Calculated properties

We ran LAK with a full core hole on r2SCAN geometries on an O atom (neighbours Ga at 1.84 Å (which has 4 O), Zn at 1.88 Å (3 O), Ga at 1.98 Å (3 O); 3.1 Å from the defect) at an O vacancy (charge 0; the missing O was bonded to 1 Ga and 2 Zn; nearest metals Ga at 1.5 Å, Zn at 1.7 Å, Zn at 2.8 Å, In at 3.1 Å and Ga at 3.6 Å) in underdense amorphous InGaZnO4 of density 4.75 g/cm³ (broadened by 1 eV, energy scale aligned to the experimental peak of ZnO) (remark: not checked against measurements; a learned potential made the glass) and found that its peak cross-section of the O K-edge absorption (1st of 3 peaks) is 1.16 Mb, its peak cross-section of the O K-edge absorption (2nd of 3 peaks) is 0.89 Mb and its peak cross-section of the O K-edge absorption (3rd of 3 peaks) is 0.54 Mb.